Simulation summary

Q: What does PBEsol give for the (010) surface of VNb2TaO8 in Imm2 (6.8 Å film) (remark: not the ground state)?
A: The magnetic moment is 0.2 μB per atom.

Task: estimate the GAM result for the (010) surface of MoInO4 in Cmmm (6.8 Å film).
Answer: magnetic moment 0.2 μB per atom